RPBE//r2SCAN+rVV10 run on α-quartz SiO2(10-10) with 7.6 vicinal silanols per nm², after adsorbing 4.6 HCl per nm², 1.31 nm² cell finished: shift of the vacuum level from the unmodified surface, relative to the potential deep in the slab = 0.35 eV